Computed values

Compound  Symmetry  System  Method  Remark  N(E) within ~0.2 eV of E_F [states/eV per atom]
Mg3Pd4Ga2  P-3m1, #164  -  vdW-DF-cx  -  0.352
Ti5RuFe4  P4/mmm  -  LDA  -  0.354
AgCuSe6  C2/m  -  rev-vdW-DF2  -  0.357
CoNiP  P4/nmm  +3% biaxial strain in the (100) plane  SCAN  doubtful: the average over energy may be far from the value at the Fermi level itself, and can even change the other way  0.202